Computed values

formula & system & method & remark & length of the O–H bond [Å] & length of the O–C bond [Å] & d(H···O) of the donated H-bond [Å] & height along the surface normal, measured from the adsorbate-free slab's topmost heavy atom [Å] \\
\hline
hydroxylated β-Ga$_{2}$O$_{3}$(010) surface with 5.8 terminal and 5.8 bridging OH groups per nm² & O atom (bonded to H and C; donating an H bond to O) of intact adsorbed HCOOH, surface concentration Γ = 0.73 nm⁻² & r2SCAN+rVV10 & partly dissociated, with a bond stretched by over 18%; at best metastable, as a reacted form is lower & 1.15 & 1.26 & 1.28 & 1.1 \\